Calculated properties

We ran r²SCAN+rVV10 on the band of the in-plane vibration of H bonded to three Ru (the higher in wavenumber of 2 such; one mode per cell) at the reacting site after the step N2H4 → NHNH2* + H* (N2H4 dissociates at a bond to H) on pristine Ru(0001) slab (in-plane cell area of 1.0 nm²) (remark: not checked against measurements; the product may have lower forms) and found that its infrared band strength per cell for out-of-plane polarisation is 0.1 km/mol.

When the band of the bend of SiH bonded to three Si (2 modes per cell) at the reacting site before the step N-H* + Hf(NEtMe)4 → N-Hf(NEtMe)3* + HNEtMe on Si(100)-(2×1) surface made up of H–Si–Si–NH₂ dimers with all NH₂ groups on one side of the row (in-plane cell area of 1.2 nm²) is calculated with DFT-PBEsol (remark: not checked against measurements; rough, from few k-points), the IR band intensity per simulation cell (sum over both field directions parallel to the surface) is 590 km/mol.

We ran rev-vdW-DF2 on the band of the symmetric Ti-Cl stretch of Cl bonded to Rh and Ti (mixed with the Rh-Cl stretch of Cl bonded to Rh and Ti; one mode per cell) at the reacting site after the step TiCl4 → TiCl3* + Cl* on pristine Rh(111) slab (in-plane cell area of 1.0 nm²) (remark: not checked against measurements; the product may have lower forms) and found that its infrared band strength per cell for out-of-plane polarisation is 13 km/mol.

When the band of the rock of CH3 bonded to Si (mixed with the bend of OH bonded to Al; the higher in wavenumber of 2 such; 4 modes per cell) at the reacting site after the step O-H* + SiMe3(NMe2) → O-SiMe3* + HNMe2 on AlN(101̄0) passivated with one OH group on every outermost Al and one H atom on every outermost N (in-plane cell area of 0.9 nm²) is calculated with DFT-PBEsol (remark: not checked against measurements; the product may have lower forms), the infrared band strength per cell for out-of-plane polarisation is 42 km/mol.

We ran rev-vdW-DF2 on the band of the O-H stretch of hydrogen-bonded OH bonded to two Hf (the higher in wavenumber of 2 such; one mode per cell) at the reacting site after the step N-H* + MoO2Cl2 → N-MoO2Cl* + HCl on aminated m-HfO₂(001) (bridging NH₂: 3.8 nm⁻², bridging OH: 3.8 nm⁻²) (in-plane cell area of 1.1 nm²) (remark: not checked against measurements; the product may have lower forms) and found that its infrared band strength per cell for out-of-plane polarisation is 0.6 km/mol.

We ran HSE06-D3(BJ) on the band of the bend of OH bonded to Si (mixed with the Si-O stretch of OH bonded to Si; motion of the slab's own bonds; 2 modes per cell) at the reacting site before the step O-H* + SiMe3(NMe2) → O-SiMe3* + HNMe2 on low-cristobalite SiO₂(101) (single-silanol coverage: 4.9 nm⁻²) (in-plane cell area of 1.6 nm²) (remark: not checked against measurements) and found that its infrared band strength per cell for out-of-plane polarisation is 1.4 km/mol.

When the band of the antisymmetric Si-C stretch of CH3 bonded to Si (mixed with the rock of CH3 bonded to Si; one mode per cell) at the reacting site after the step O-H* + SiMe3(NMe2) → O-SiMe3* + HNMe2 on hydroxylated monoclinic ZrO₂(001) slab carrying 7.5 bridging OH groups per square nanometer (in-plane cell area of 1.1 nm²) is calculated with r²SCAN+rVV10 (remark: not checked against measurements; the product may have lower forms), the infrared band strength per cell for out-of-plane polarisation is 0.0 km/mol.

We ran DFT-PBEsol on the band of the antisymmetric N-H stretch of weakly hydrogen-bonded NH2 bonded to Si (the lower in wavenumber of 2 such; 2 modes per cell) at the reacting site after the step N-H* + HfI4 → N-HfI3* + HI on β-Si₃N₄(0001) (NH₂: 6.0 nm⁻², NH: 6.0 nm⁻²) (in-plane cell area of 1.5 nm²) (remark: not checked against measurements; the product may have lower forms; rough, from few k-points) and found that its IR band intensity per simulation cell (sum over both field directions parallel to the surface) is 160 km/mol.

When the band of the bend of CH bonded to two C and Ru (mixed with the bend of CH bonded to two C and two Mo; the 6th highest in wavenumber of 6 such; 4 modes per cell) at the reacting site after the step RuCp2 → Ru(C5H5)* + C5H5* on pristine Mo(110) slab (in-plane cell area of 1.1 nm²) is calculated with rev-vdW-DF2 (remark: not checked against measurements; the product may have lower forms), the infrared band strength per cell for out-of-plane polarisation is 50 km/mol.

When the band of the skeletal bend at C bonded to three C and Pt (the higher in wavenumber of 2 such; 2 modes per cell) at the reacting site after the step Pt(MeCp)Me3 → C9H15Pt* + H* (Pt(MeCp)Me3 dissociates at a C-H bond of the ring's methyl) on Ir(111), with a quarter layer of O in fcc hollows (2×2) (1.0 nm² cell) is calculated with r²SCAN+rVV10 (remark: not checked against measurements; the product may have lower forms), the infrared band strength per cell for out-of-plane polarisation is 5.6 km/mol.

We ran DFT-PBEsol on the band of the bend of OH bonded to Ga and In (the lower in wavenumber of 2 such; one mode per cell) at the reacting site before the step O-AlCl2* + H2O → O-AlCl(OH)* + HCl (earlier: AlCl3 monomer binds at O-H and loses Cl as HCl) on amorphous InGaZnO4 with 6.9 OH per nm² (1.2 nm² cell) (remark: not checked against measurements; one small patch, and a learned potential made the glass) and found that its infrared band strength per cell for out-of-plane polarisation is 4.4 km/mol.

When the band of the symmetric Si-C stretch of CH3 bonded to Si (one mode per cell) at the reacting site after the step O-H* + O-SiMe2(NMe2)* → (O)2SiMe2* + HNMe2 (earlier: SiMe2(NMe2)2 binds at O-H and loses NMe2 as HNMe2) on hydroxylated alpha-Al₂O₃ (0001) carrying 15.3 × 10¹⁴ bridging OH/cm² (in-plane cell area of 1.4 nm²) is calculated with DFT-PBEsol (remark: not checked against measurements; the product may have lower forms), the infrared band strength per cell for out-of-plane polarisation is 0.0 km/mol.

We ran rev-vdW-DF2 on the band of the Mo-O stretch of O bonded to Ge and Mo (one mode per cell) at the reacting site after the step MoO2Cl* → MoO2* + Cl* (earlier: MoO2Cl2 dissociates at its bond to Cl) on p(2×2) buckled-dimer reconstruction of clean Ge(100) (in-plane cell area of 1.3 nm²) (remark: not checked against measurements; the product may have lower forms) and found that its infrared band strength per cell for out-of-plane polarisation is 3.4 km/mol.